Computed values

We ran HISS on the V₅Au(100) surface [Cmmm, orthorhombic] (d_slab = 4.4 Å) and found that its density of electronic states g(E) within roughly 0.2 eV on either side of the Fermi level is 0.778 states/eV per atom.

We ran GGA-PBEsol on Sr₂InNbO₆ [P2₁/c, monoclinic] and found that its E_f is -2.7 eV atom⁻¹.

When a 2D sheet of Ge₄SSe₃ [P2₁/m, monoclinic] (layer count 3) is calculated with r2SCAN+rVV10 (remark: doubtful), the effective mass of electrons is 0.32 mₑ.

When the Sr₂SiF₈(001) surface [C2/m, monoclinic] (d_slab = 13.1 Å) is calculated with GGA-PBEsol, the E_vac − E_CBM is 0.7 eV.

We ran GGA-PBEsol on a neutral native K interstitial in Rb₄KH₅ [R-3m, rhombohedral] (40 atoms per supercell, pure elements as reference) and found that its E_form is 2.3 eV.

We ran r²SCAN on a neutral Se vacancy in CuMnSeTe [Cm] (32-atom cell) and found that its density of electronic states g(E) within roughly 0.4 eV on either side of the Fermi level is 0.500 states/eV per atom, its degree of spin polarisation around E_F is 1.32 %, its cell spin magnetic moment is 0.515 Bohr magnetons and its largest atomic spin magnetic moment is 4.317 Bohr magnetons.

We ran r2SCAN-L on P substituting for C in a sheet of Sc4C2F3 (1 in 8) and found that its density of electronic states g(E) within roughly 0.4 eV on either side of the Fermi level is 0.315 states/eV per atom.

When a neutral vacancy on the S sublattice in PdPS [P2₁3, cubic] (24 atoms/cell) is calculated with GGA-PBEsol, the density of electronic states g(E) within roughly 0.4 eV on either side of the Fermi level is 0.447 states/eV per atom.

When a neutral vacancy on the vanadium sublattice in Ti₄TaV₃C₄ [R3m, rhombohedral] (24 atoms/cell) is calculated with HISS, the density of electronic states g(E) within roughly 0.4 eV on either side of the Fermi level is 0.437 states/eV per atom.

We ran MACE-MPA-0 (machine-learned potential) on the Co₂V₂O₇(110) surface [C2/m, monoclinic] (d_slab = 9.8 Å) and found that its surface energy σ is 0.3 J m⁻².

We ran rVV10 on SnTiNb₂S₈ [C2, monoclinic] and found that its density of electronic states g(E) within roughly 0.4 eV on either side of the Fermi level is 0.426 states/eV per atom.

We ran HSE06 on h-LiMnBO₃ (remark: not the ground state) and found that its theoretical largest energy gap near the Fermi level is 3.877 eV, its theoretical E_gap (HOMO-LUMO) is 3.877 eV and its largest atomic spin magnetic moment is 4.347 Bohr magnetons.

We ran r²SCAN on a neutral vacancy on the Pd sublattice (site 2 of 5) in CrPd₁₄Ga [P4/mmm, tetragonal] (32 atoms/cell) and found that its density of electronic states g(E) within roughly 0.4 eV on either side of the Fermi level is 1.188 states/eV per atom, its degree of spin polarisation around E_F is 22.12 % and its largest atomic spin magnetic moment is 3.458 Bohr magnetons.

We ran GGA-PBEsol on SiC₃O₈ [C2, monoclinic] and found that its volume is 10 A^3/atom.

When CdHgS₂ [Cmmm, orthorhombic] is calculated with r²SCAN (remark: doubtful), the volume is 27 A^3/atom.

We ran r²SCAN on Te on the S site in Cd₂HgS₂Se [I-4m2, tetragonal] (sublattice concentration 1/10) and found that its cell parameter a is 4.266 Å, its c-axis length is 18.04 Å, its ⟨d⟩ from the doped site to its 4 NNs is 2.796 Å and its relative change in volume per atom is 2.120 %.

We ran GGA-PBEsol on MgTi₄InN₂ [P-6m2, hexagonal] and found that its volume is 14 A^3/atom.

When the Ga₃NP₂(010) surface [Imm2, orthorhombic] (d_slab = 5.5 Å) is calculated with mBEEF, the ionization potential (IP) is 6.0 eV.

When NaNbS₆ [Cc, monoclinic] is calculated with TASK, the theoretical largest energy gap near the Fermi level is 2.172 eV and the theoretical E_gap (HOMO-LUMO) is 2.172 eV.

We ran HSE06 on the NbWMo₂(110) surface [F-43m, cubic] (d_slab = 4.5 Å) and found that its theoretical band-gap energy is 0.0 eV.

When Rb on the Fr site in Fr₂MoAgBr₆ [Fm-3m, cubic] (sublattice concentration 1/8) is calculated with OFR2, the cell spin magnetic moment is 12 Bohr magnetons and the largest atomic spin magnetic moment is 2.467 Bohr magnetons.

When W₂Mo₂S₅Te₃ [P3m1, trigonal] is calculated with OFR2, the theoretical E_gap (HOMO-LUMO) is 0.077 eV.

When a neutral native S interstitial in Mo₃S₃I [R-3, rhombohedral] (28 atoms per supercell, pure elements as reference) is calculated with r2SCAN-L (remark: doubtful: it includes the strain energy of another functional's geometry), the E_form is 2.0 eV.

We ran GGA-PBEsol on H on the O site (site 1 of 3) in Mg₅ZnO₆ [R32, rhombohedral] (sublattice concentration 1/24) and found that its ΔE_sub is 6.2 eV.